Computed values

## Bi segregated at the Σ5 (310)[001] symmetric tilt grain boundary in fcc Au, most stable solute configuration, Γ = 1/0.54 atoms/nm²
r²SCAN results
nearest Au neighbour distance from the Bi solute: 2.93 Å
Q_Bader(Bi solute): 0.83 e
V_Voronoi of the Bi solute: 22.0 Å³